Simulation summary

| Crystal | Symmetry | Method | Result |
|---|---|---|---|
| monoclinic Cs₃Sc₃Zr₂S₁₀ | Cm | r2SCAN+rVV10 | frequency of the lowest Γ-point optical mode 41 1/cm; highest Γ-point phonon frequency including LO–TO splitting 376 1/cm |
| trigonal CdSn₄Te₅ | P3m1 | r2SCAN+rVV10 | frequency of the lowest Γ-point optical mode 20 1/cm; highest Γ-point phonon frequency including LO–TO splitting 173 1/cm |
| TlSc(SO4)2 | P-3m1 | r2SCAN+rVV10 | frequency of the lowest Γ-point optical mode -93 1/cm; highest Γ-point phonon frequency including LO–TO splitting 1285 1/cm |
| K2TlCl3 | P4/mmm | r2SCAN+rVV10 | frequency of the lowest Γ-point optical mode 26 1/cm; highest Γ-point phonon frequency including LO–TO splitting 206 1/cm |
| orthorhombic strontium chlorate (Sr(ClO₃)₂) | Fdd2 | r2SCAN+rVV10 | frequency of the lowest Γ-point optical mode -24 1/cm; highest Γ-point phonon frequency including LO–TO splitting 1088 1/cm |
| orthorhombic HfNF | Pmmn | r2SCAN+D4 | frequency of the lowest Γ-point optical mode 95 1/cm; highest Γ-point phonon frequency including LO–TO splitting 776 1/cm; smallest eigenvalue of the total (electronic + ionic) static dielectric tensor 6.51 |
| orthorhombic tin(II) bromide iodide (SnIBr) | Pnma | r2SCAN+rVV10 | frequency of the lowest Γ-point optical mode 27 1/cm; highest Γ-point phonon frequency including LO–TO splitting 179 1/cm; average frequency of the IR-active modes 51 1/cm |
| wurtz-stannite Cu₂CdSiSe₄ | - | r2SCAN+rVV10 | frequency of the lowest Γ-point optical mode 39 1/cm; highest Γ-point phonon frequency including LO–TO splitting 429 1/cm |
| orthorhombic GeOSe | Cmc2₁ | r2SCAN+rVV10 | frequency of the lowest Γ-point optical mode 76 1/cm; highest Γ-point phonon frequency including LO–TO splitting 907 1/cm |
| rhombohedral Bi₂GeTe₄ | R3̄m | r2SCAN+rVV10 | frequency of the lowest Γ-point optical mode 31 1/cm; highest Γ-point phonon frequency including LO–TO splitting 156 1/cm; average frequency of the IR-active modes 41 1/cm |
| monoclinic NaAlSiO₄ | Pc | r2SCAN+rVV10 | frequency of the lowest Γ-point optical mode 109 1/cm; highest Γ-point phonon frequency including LO–TO splitting 1106 1/cm |
| CaCuSbAs | P4/nmm | r2SCAN+rVV10 | frequency of the lowest Γ-point optical mode -37 1/cm; maximum phonon frequency ω_max at the Gamma point (no NAC) 206 1/cm |
| rocksalt sodium fluoride | Fm3̄m | r2SCAN+rVV10 | frequency of the lowest Γ-point optical mode 273 1/cm; highest Γ-point phonon frequency including LO–TO splitting 428 1/cm |
| trigonal Hg₂W₂TeSe₃ | P3m1 | r2SCAN+rVV10 | frequency of the lowest Γ-point optical mode 13 1/cm; highest Γ-point phonon frequency including LO–TO splitting 302 1/cm |
| orthorhombic TlPbSCl | Cmcm | r2SCAN+rVV10 | frequency of the lowest Γ-point optical mode -39 1/cm; highest Γ-point phonon frequency including LO–TO splitting 247 1/cm |
| Ca2CdAs2 | Cmc21 | r2SCAN+rVV10 | frequency of the lowest Γ-point optical mode 71 1/cm; highest Γ-point phonon frequency including LO–TO splitting 254 1/cm; average frequency of the IR-active modes 135 1/cm |
| clinocervantite (antimony dioxide) | - | r2SCAN+rVV10 | frequency of the lowest Γ-point optical mode 90 1/cm; highest Γ-point phonon frequency including LO–TO splitting 803 1/cm |
| Au3TaTe4 | P-43m | r2SCAN+rVV10 | frequency of the lowest Γ-point optical mode 33 1/cm; highest vibrational frequency 192 1/cm |
| monoclinic lithium metavanadate (LiVO₃) | C2/m | r2SCAN+rVV10 | frequency of the lowest Γ-point optical mode 115 1/cm; highest Γ-point phonon frequency including LO–TO splitting 1019 1/cm |
| orthorhombic K₃Ba₃AsP₂ | Cmcm | r2SCAN+rVV10 | frequency of the lowest Γ-point optical mode 35 1/cm; highest Γ-point phonon frequency including LO–TO splitting 239 1/cm; average frequency of the IR-active modes 88 1/cm |
| tetragonal YAgTe₂ | P4̄2₁m | r2SCAN+rVV10 | frequency of the lowest Γ-point optical mode 40 1/cm; highest Γ-point phonon frequency including LO–TO splitting 197 1/cm; average frequency of the IR-active modes 103 1/cm |
| LaZn2Sn2 | I4/mmm | DFT-PBEsol | frequency of the lowest Γ-point optical mode 67 1/cm; maximum phonon frequency ω_max at the Gamma point (no NAC) 247 1/cm; ν(La) for oscillation in unison with its own images 69 1/cm |
| tetragonal cadmium diarsenide (CdAs₂) | I4₁22 | r2SCAN+rVV10 | frequency of the lowest Γ-point optical mode 50 1/cm; highest Γ-point phonon frequency including LO–TO splitting 258 1/cm |
| tetragonal HgGaBSe₄ | I4̄ | r2SCAN+rVV10 | frequency of the lowest Γ-point optical mode 51 1/cm; highest Γ-point phonon frequency including LO–TO splitting 586 1/cm |
| tetragonal Cu₄TiS₄ | I4̄2m | r2SCAN+rVV10 | frequency of the lowest Γ-point optical mode 77 1/cm; highest Γ-point phonon frequency including LO–TO splitting 462 1/cm; inverse effective dielectric constant (1/ε∞ − 1/ε_0) 0.0092 |
| orthorhombic Cs₂NaBAs₂ | Immm | r2SCAN+rVV10 | frequency of the lowest Γ-point optical mode 36 1/cm; highest Γ-point phonon frequency including LO–TO splitting 1009 1/cm |
| cubic Cs₂AgYCl₆ | Fm3̄m | r2SCAN+rVV10 | frequency of the lowest Γ-point optical mode 21 1/cm; highest Γ-point phonon frequency including LO–TO splitting 311 1/cm |
| monoclinic RbNa₂B₃O₆ | Cc | DFT-r2SCAN | frequency of the lowest Γ-point optical mode 50 1/cm |
| rhombohedral potassium germanium tribromide (KGeBr₃) | R3c | r2SCAN+rVV10 | frequency of the lowest Γ-point optical mode 34 1/cm; highest Γ-point phonon frequency including LO–TO splitting 214 1/cm; average frequency of the IR-active modes 69 1/cm |
| trigonal Li₂ThP₂ | P3̄m1 | r2SCAN+rVV10 | frequency of the lowest Γ-point optical mode 161 1/cm; highest Γ-point phonon frequency including LO–TO splitting 435 1/cm |
| monoclinic mercury(I) tungstate (Hg₂WO₄) | C2/c | r2SCAN+rVV10 | frequency of the lowest Γ-point optical mode 44 1/cm; highest Γ-point phonon frequency including LO–TO splitting 919 1/cm; smallest eigenvalue of the total (electronic + ionic) static dielectric tensor 13.17 |
| orthorhombic potassium trithiostannate (K₂SnS₃) | Cmc2₁ | r2SCAN+rVV10 | frequency of the lowest Γ-point optical mode 50 1/cm; highest Γ-point phonon frequency including LO–TO splitting 395 1/cm |